crystal  case  method  remark  result
a 5-atom Ti cluster on monolayer WS2  lowest form found, unreacted with the surface  rev-vdW-DF2  the same calculation in r2SCAN+rVV10 missed its lab check; rests on an intact structure that is metastable against reacting with the surface  energy gain per atom on clustering of isolated adatoms (positive if clustering is favourable) 1.58 eV; dissociation energy for loss of one atom as an isolated adatom 1.97 eV; energy per atom relative to the bulk metal 1.65 eV; Eb/n relative to isolated gas-phase atoms (positive = bound) 3.74 eV; E_3 + E_2 − EN (adsorbed clusters, N the total number of atoms) 1.58 eV
Ni_2 cluster on the clean Ta-terminated θ-TaN(0001) surface  lowest form found, unreacted with the surface  r2SCAN+rVV10  this method missed its lab check; the program warned about an electronic state; the slab's magnetism may be an artefact  energy gain per atom on clustering of isolated adatoms (positive if clustering is favourable) 0.00 eV; dissociation energy for loss of one atom as an isolated adatom 0.01 eV; energy per atom relative to the bulk metal -0.12 eV; Eb/n relative to isolated gas-phase atoms (positive = bound) 4.97 eV
a 5-atom Rh cluster on Ta(110)  lowest form found, unreacted with the surface  PBEsol  the same calculation in r2SCAN+rVV10 missed its lab check  energy gain per atom on clustering of isolated adatoms (positive if clustering is favourable) 0.00 eV; dissociation energy for loss of one atom as an isolated adatom 0.00 eV; energy per atom relative to the bulk metal -0.73 eV; Eb/n relative to isolated gas-phase atoms (positive = bound) 7.41 eV; E_3 + E_2 − EN (adsorbed clusters, N the total number of atoms) 0.15 eV
Cu6 cluster on Rh(111)  lowest form found, unreacted with the surface  PBEsol  the same calculation in r2SCAN+rVV10 missed its lab check  energy gain per atom on clustering of isolated adatoms (positive if clustering is favourable) 0.41 eV; dissociation energy for loss of one atom as an isolated adatom 0.60 eV; energy per atom relative to the bulk metal 0.23 eV; Eb/n relative to isolated gas-phase atoms (positive = bound) 3.84 eV; E_4 + E_2 − EN (adsorbed clusters, N the total number of atoms) 0.92 eV; E_3 + E_3 − EN (adsorbed clusters, N the total number of atoms) 0.84 eV
Zn4 cluster on Ru(0001)  lowest form found, unreacted with the surface  RPBE  the same calculation in r2SCAN+rVV10 missed its lab check; a larger cell may hold a lower, longer shape  energy gain per atom on clustering of isolated adatoms (positive if clustering is favourable) 0.01 eV; dissociation energy for loss of one atom as an isolated adatom 0.04 eV; energy per atom relative to the bulk metal -0.50 eV; Eb/n relative to isolated gas-phase atoms (positive = bound) 1.24 eV; E_2 + E_2 − EN (adsorbed clusters, N the total number of atoms) 0.13 eV
a 6-atom Ru cluster on bare RuO2(110)  lowest form found, unreacted with the surface  PBEsol  the same calculation in r2SCAN+rVV10 missed its lab check; the slab's magnetism may be an artefact  energy gain per atom on clustering of isolated adatoms (positive if clustering is favourable) 1.44 eV; dissociation energy for loss of one atom as an isolated adatom 2.09 eV; energy per atom relative to the bulk metal 1.63 eV; Eb/n relative to isolated gas-phase atoms (positive = bound) 6.14 eV
In_4 on graphene  lowest form found, unreacted with the surface  rev-vdW-DF2  the same calculation in r2SCAN+rVV10 missed its lab check  energy gain per atom on clustering of isolated adatoms (positive if clustering is favourable) 0.51 eV; dissociation energy for loss of one atom as an isolated adatom 1.18 eV; Eb/n relative to isolated gas-phase atoms (positive = bound) 1.41 eV; E_2 + E_2 − EN (adsorbed clusters, N the total number of atoms) 1.44 eV
supported Co_5 cluster on 1L PtSe2 (1T polytype)  lowest form found, unreacted with the surface  PBEsol  the same calculation in r2SCAN+rVV10 missed its lab check; rests on an intact structure that is metastable against reacting with the surface; the program warned about an electronic state; the flat form isn't level  energy gain per atom on clustering of isolated adatoms (positive if clustering is favourable) 0.72 eV; dissociation energy for loss of one atom as an isolated adatom 1.00 eV; energy per atom relative to the bulk metal 2.03 eV; Eb/n relative to isolated gas-phase atoms (positive = bound) 3.79 eV
Al4 cluster adsorbed on the bare TiN(111) surface with Ti termination  lowest form found, unreacted with the surface  r2SCAN+rVV10  this method missed its lab check; a larger cell may hold a lower, longer shape; the slab's magnetism may be an artefact  energy gain per atom on clustering of isolated adatoms (positive if clustering is favourable) 0.44 eV; dissociation energy for loss of one atom as an isolated adatom 0.49 eV; energy per atom relative to the bulk metal -0.52 eV; Eb/n relative to isolated gas-phase atoms (positive = bound) 4.26 eV; E_2 + E_2 − EN (adsorbed clusters, N the total number of atoms) 1.05 eV
Ti3 cluster on Co(0001)  lowest form found, unreacted with the surface  RPBE  the same calculation in r2SCAN+rVV10 missed its lab check  energy gain per atom on clustering of isolated adatoms (positive if clustering is favourable) 0.02 eV; dissociation energy for loss of one atom as an isolated adatom 0.17 eV; energy per atom relative to the bulk metal 0.00 eV; Eb/n relative to isolated gas-phase atoms (positive = bound) 4.81 eV
MgO(100)-supported Ta_3 cluster (bare support)  lowest form found, unreacted with the surface  r2SCAN+rVV10  this method missed its lab check  energy gain per atom on clustering of isolated adatoms (positive if clustering is favourable) 2.41 eV; dissociation energy for loss of one atom as an isolated adatom 3.44 eV; energy per atom relative to the bulk metal 3.95 eV; Eb/n relative to isolated gas-phase atoms (positive = bound) 4.35 eV
Cu4 cluster on Ag(111)  lowest form found, unreacted with the surface  r2SCAN+rVV10  this method missed its lab check  energy gain per atom on clustering of isolated adatoms (positive if clustering is favourable) 0.40 eV; dissociation energy for loss of one atom as an isolated adatom 0.74 eV; energy per atom relative to the bulk metal 0.98 eV; Eb/n relative to isolated gas-phase atoms (positive = bound) 3.16 eV; E_2 + E_2 − EN (adsorbed clusters, N the total number of atoms) 1.10 eV